{"formula": "amorphous phase of In-Ga-Zn-O with 1:2:1 cation stoichiometry", "case": "O atom (neighbours Ga at 1.84 Å (which has 4 O), Zn at 1.91 Å (4 O), In at 2.15 Å (5 O)), defect-free, quenched sample 6, 1 eV broadening, energy scale calibrated to ZnO's measured peak", "xc": "r2SCAN with a full core hole", "remark": "not checked against measurements; a learned potential made the glass", "σ_peak (O K-edge absorption, 1st of 4 peaks) [Mb]": 0.96, "cross section at the 2nd of 4 maxima in the O K-edge NEXAFS [Mb]": 0.99, "maximum cross-section of the 3rd of 4 peaks in the O K-edge absorption spectrum [Mb]": 0.43, "peak absorption cross section σ_peak at the oxygen K edge (4th peak out of 4) [Mb]": 0.37}
{"formula": "Al4Sb3As", "sg": "P-43m", "case": "Er on Al's site, an ordered alloy, in the growth that favours it most, with chemical potentials relative to the elements of -2.35 eV for Er and 0 eV for Al", "xc": "r2SCAN+rVV10 with HSE06 band edges", "remark": "not converged with the cell's size; the guest's 4f shell is frozen; not checked against measurements", "E_form at the VBM (q = +1) [eV]": 2.27}
{"formula": "Ta2AlC", "sg": "P63/mmc", "case": "In migration by the vacancy mechanism, on Al's site, paired with a vacancy of Al", "xc": "RPBE on r2SCAN geometries", "remark": "the same calculation in r2SCAN missed its lab check; diffusion in real samples may be far faster", "Ea for diffusion, equilibrium cv, vs. bulk Al [eV]": 3.23}
{"formula": "β-Ga2O3", "case": "rhenium replacing gallium (Re_Ga), charge +3, spin 1/2, on the Ga site with 6 O at a mean 2.00 Å, about Cs symmetry, nucleus: O with 1 Re at 1.89 Å and 2 Ga at 1.96 Å, 1.89 Å from the atom with the most spin", "xc": "DD-PBE0 on HSE06 geometries", "¹⁷O A_iso [MHz]": 2.52, "anisotropic ¹⁷O hyperfine coupling constant b (A∥ = a + 2b) [MHz]": 2.41, "¹⁷O CQ [MHz]": 3.40, "∫(ρ↑ − ρ↓) dV over the atom's Voronoi cell [electrons]": -0.013}
{"formula": "ordered Hf0.5Zr0.5O2", "sg": "Pc, No. 7", "case": "strontium-hydrogen pair (Sr_Hf–H_i), polar orthorhombic phase, Hf and Zr in alternate (001) planes, charge -1", "xc": "r2SCAN", "remark": "such values missed their lab check", "O 1s binding energy shift relative to defect-free bulk in the initial-state approximation (single atom 1.2 Å from the defect centre) [eV]": 1.15, "O 1s binding energy shift relative to defect-free bulk in the initial-state approximation (single atom 2.1 Å from the defect centre) [eV]": -0.57, "O 1s binding energy shift relative to defect-free bulk in the initial-state approximation (single atom 2.3 Å from the defect centre) [eV]": -0.53, "O 1s binding energy shift relative to defect-free bulk in the initial-state approximation (single atom 2.5 Å from the defect centre) [eV]": -0.53, "initial-state O 1s BE shift vs. pristine bulk (one atom at 2.9 Å from the defect center, lower-valued of 2 distinct environments there) [eV]": -0.69, "initial-state O 1s core-level shift (CLS, binding-energy scale) from pristine bulk for one atom in the shell 2.9 Å from the defect center, higher in value of the shell's 2 site classes [eV]": -0.08}
{"formula": "β-Si3N4(0001) covered with NH2 (6.0 nm⁻²) and NH (6.0 nm⁻²)", "case": "gain peak (mostly the antisymmetric N-H stretch of weakly hydrogen-bonded NH2 bonded to Si) in the infrared difference spectrum (after less before, reacting groups only, field normal to the surface, 20 cm-1 line width) of the step N-H* + Ru(EtCp)(dmpd) → N-Ru(EtCp)* + Hdmpd (dmpd = 2,4-dimethylpentadienyl), 1.5 nm² cell", "xc": "r2SCAN+rVV10", "remark": "such values missed their lab check in r2SCAN+rVV10; the product may have lower forms", "harmonic wavenumber [cm⁻¹]": 3586}
{"formula": "interstitial O at the Σ5 (210)[001] symmetric tilt grain boundary in diamond-cubic Si", "case": "most stable interstitial site, charge 0, one solute atom per 0.99 nm²", "xc": "r2SCAN", "remark": "not checked against measurements", "solute segregation energy, referenced to an interstitial site in bulk Si (negative values favour segregation) [eV]": -0.82}
{"formula": "2×2 In adatom structure of clean InN(000-1)", "case": "reaction N2H4(g) → NH2* + NH2* (dissociative adsorption; NH2 goes to the In adatom and NH2 to the N rest atom) at an adatom and the nearest rest atom (bare In and bare N), 1.30 nm² cell", "xc": "r2SCAN+rVV10", "remark": "not checked against measurements", "energy of adsorption before reaction, with negative values for bound states [eV]": -1.52, "energy of reaction, from isolated reactants to product [eV]": -2.41}